First-principles data

amorphous In-Ga-Zn-O (In:Ga:Zn = 2:3:1), Ga atom (bonded to 4 O; 3.84 Å from the defect) at an O vacancy with one H 3.4 Å away (charge -1; as H on metal; the missing O was bonded to 2 In, 1 Ga and 1 Zn; the metals nearest to the vacant site are In at 1.5 Å, In at 1.8 Å, In at 2.6 Å, In at 2.8 Å and Ga at 3.4 Å)
functional: DFT (r2SCAN)
remark: not checked against measurements; a learned potential made the glass; metals trap two of the electrons, and in HSE06 such forms are almost never as stable as charge +1; without the cell's charged background, about 0.2 eV higher per unit of positive charge; with the core hole its sign may differ
Ga 1s XPS binding energy shift (initial-state approximation) referenced to the mean of all Ga sites in the defect-free film: 0.15 eV
Ga 1s binding energy shift without final-state effects, relative to the same atom in the absence of the defect: 0.17 eV

gaseous ReO3Cl, name: chlorotrioxorhenium
functional: binary-encounter-Bethe (BEB) theory on G0W0 levels//ωB97X-D3(BJ)
remark: not checked against measurements
total electron-impact ionization cross section Q_ion(200 eV): 9.75 Å²
total electron-impact ionization cross section Q_ion(500 eV): 6.04 Å²
total electron-impact ionization cross section Q_ion(1000 eV): 3.74 Å²

single Ni_ad on clean Al2O3(0001) (α phase)
functional: transition-state theory on rev-vdW-DF2 with r²SCAN+rVV10's prefactor
remark: the same calculation in r2SCAN+rVV10 missed its lab check on barriers; relaxed in another spin state, of nearly the same energy; functionals disagree on its spin
Γ_hop per path in the easiest direction at 25 °C: 1.1e+06 s⁻¹
Γ_hop per path in the easiest direction at 100 °C: 2.3e+07 s⁻¹
Γ_hop per path in the easiest direction at 250 °C: 7.5e+08 s⁻¹
Γ_hop per path in the easiest direction at 400 °C: 5.2e+09 s⁻¹

uncovered (110) face of tungsten, O atom (in C3NiO3; bonded to C, and to W of the surface; one of 2 alike) of the adsorbed product of the step Ni(CO)4 → Ni(CO)3* + CO*, adsorbate coverage of 0.88 per nm²
functional: RPBE ΔSCF on r²SCAN+rVV10 geometries
remark: its lab check passed, but had no case like this; the product may have lower forms
O 1s core-level binding energy (CLBE, Fermi-level reference, aligned to one measured peak): 530.75 eV

O-vacancy defect near the Hf0.5Zr0.5O2(100) (orthorhombic)/Al2O3 (amorphous) interface, interface 1 + 3.3 Å into o-Hf0.5Zr0.5O2, 1 hafnium + 2 zirconium neighbours
functional: hybrid DFT (HSE06)
remark: one site in one model; this method missed its lab check
vertical level for charge +1 → 0 above the VBM of orthorhombic Hf0.5Zr0.5O2: 5.20 eV
energy gained by relaxing the defect in charge state 0 from the geometry of charge state +1: 0.92 eV
vertical level for charge 0 → +1 above the VBM of orthorhombic Hf0.5Zr0.5O2: 3.29 eV
energy gained by relaxing the defect in charge state +1 from the geometry of charge state 0: 0.99 eV
mass-weighted structural difference between the equilibrium geometries in charge states +1 and 0: 3.3 amu^½ Å

monoclinic hafnium(IV) oxide, Va_{O}-Y_{Hf} pair, O site with 3 Hf ligands, mean bond length 2.08 Å, net spin moment 0 μB when the charge is -1 and 1 μB when it is -2
functional: DD-r²SCAN + one-dimensional multiphonon theory with HSE06 coupling
remark: the pair isn't bound at some charges; from an extrapolated curve; such values missed their lab check badly, and real capture can be far faster
direct non-radiative multiphonon capture cross-section for electrons at room temperature, defect initially in charge state -1: 6.9e-17 cm²

originally bare, Si–O–Si-bridged α-quartz SiO2(0001) to which HF has been added at 4.9 per nm², recoil ejection of Si(OH)2 from the surface, single trajectory, 19.47 eV kick to the whole Si(OH)2 group along the outward normal (2 Si-O surface bonds, Si 1.32 Å below the topmost atom), 1.44 nm² cell at 0 K, fragment taken as the kicked atoms with the ligands they carried, less any lost on the way
functional: r²SCAN molecular dynamics
F_max, restoring force on the departing fragment: 8.92 eV/Å
Δz at F_max for the departing fragment: 0.85 Å

rock salt GaN with P on 2.08% of the anion sites, unstrained Ga48PN47 supercell
functional: HSE06 on r²SCAN+rVV10 geometries
remark: this method missed its lab check
calculated E_gap (counting any defect levels): 1.39 eV

IrO2 [P42/mnm], N trapped at a vacancy of O, N next to 3 Ir and 1 O, including the vacancy's formation, N taken from NH3 with release of H2, removed O referred to the pure element
functional: RPBE on rescaled r²SCAN geometries
remark: not checked against measurements
energy of solution ΔE_sol (ZPE not included): 2.60 eV
solution energy E_sol with r²SCAN ZPE: 2.22 eV

SiH2Cl2* → SiHCl2* + H*, Co/Si-terminated CoSi(100), 1.3 iPr-amd nm⁻² precoverage, 1.56 nm² cell, iPr-amd: N,N'-diisopropylacetamidinate
functional: r²SCAN+rVV10//rev-vdW-DF2
remark: the same calculation in rev-vdW-DF2 missed its lab check on clean surfaces' barriers; it may split as it lands; the slab's lower magnetic state isn't used
forward barrier Ea,fwd, referenced to the adsorbed reactant: 0.29 eV

a-Ga2O3, H atom (neighbours Ga at 1.56 Å (which has 3 O), Ga at 2.17 Å (5 O); nearest O at 2.47 and 2.60 Å) at an O vacancy holding one H (charge 0; as H on metal; the missing O was bonded to 4 Ga; nearest metals Ga at 1.7 Å, Ga at 2.2 Å, Ga at 2.2 Å, Ga at 2.3 Å and Ga at 3.4 Å)
functional: DFT (r2SCAN)
remark: a learned potential made the glass; this form is never the stable one in HSE06
s-projected atomic spin population (PAW sphere): 0.010 electrons

Si4O5N2 on (001) silicon, Si atom (bonded to 3 O at 1.59 to 1.63 Å and 1 N at 1.72 Å; 3.0 Å from the defect's centre; 0.9 Å into the amorphous Si4O5N2 from the interface) at an N vacancy (charge 0; spin moment 1 μB; 3.0 Å into the amorphous Si4O5N2 from the interface) in a stack
functional: PBEsol ΔSCF on HSE06 geometries
remark: atoms' shifts narrowly missed their lab check; one small model of the interface; the mean of any spin-split line; atoms move off their sites; the frozen core made Si's shifts 12% too large in test molecules; includes this model's interface dipole
Si 2p binding energy minus its mean over interior atoms of the silicon without the defect: 2.85 eV